C7Nb3Ta4 in R-3m by GGA-PBEsol => K0 334 GPa
HfN3Y2 in I4/mmm by PET-OMAD-S (machine-learned potential) => V/N 13.2 Å3/atom
Ge5Si5Sn6 in P3m1, As(Ge) (site 3 of 5), 1 in 15 by PET-OMAD-S+D3(BJ) (machine-learned potential) => energy of substitution 0.07 eV
BaPd3Ga4 in P4/mmm by GGA-PBEsol => DOS near EF (about ±0.4 eV) 0.463 states/eV per atom
Cd3SeTe2 in P63mc, S(Te) (site 2 of 2), 1 in 12 by HISS => computed largest energy gap near the Fermi level 1.454 eV, computed HOMO-LUMO gap 1.454 eV
MnFe2Si in Fm-3m, Sb substituting for Mn, 1 in 8 by GGA-PBEsol => energy of substitution 1.96 eV
Al2Ru3Ti in Cmmm by r2SCAN+rVV10 => DOS near EF (about ±0.2 eV) 0.643 states/eV per atom
PtSbAs in P21/c by GGA-PBEsol => K0 128 GPa
Bi2SSb2Te5 in P2/m, isolated sheet, 1 layer by r2SCAN+D3(BJ) => electron band mass 0.12 m_e
AlGa2Se4Te2Tl3 in Cm by r2SCAN+D4 (remark: doubtful: the gap is so narrow that the bands may be crossed or inverted) => computed band-gap energy 0.07 eV
(11-20) Ir3Sn2Ti2 surface in R3m, 4.4 Å film by optB88-vdW => DOS near EF (about ±0.2 eV) 0.842 states/eV per atom
CaCrF5 in C2/c by GGA-PBEsol => computed largest energy gap near the Fermi level 1.064 eV, computed HOMO-LUMO gap 1.064 eV
BInP2 in P3m1, Ga(In) (site 1 of 2), 1 in 8 by GGA-PBEsol => energy of substitution -1.14 eV
Ba6RhSb2 in P31m, C(i)^{0}, 27-atom cell, from the pure elements by GGA-PBEsol => ΔEf 0.64 eV
InGa5Te3Se3 in Cm by MACE-MPA-0+D3(BJ) (machine-learned potential) => V/N 27.7 Å3/atom
B2O6PbZr in R-3, V(O)^{0}, 30-atom cell, from the pure elements by MACE-MPA-0 (machine-learned potential) => ΔEf 6.44 eV